Calculated properties

cobalt monosilicide [P213], shear displacement by [100] across the (001) plane, slip between atomic layers separated by 1.28 Å by r2SCAN (remark: not checked against measurements; this method probably overstates the magnetism) => τ_max (relaxed only along the normal) 28.29 GPa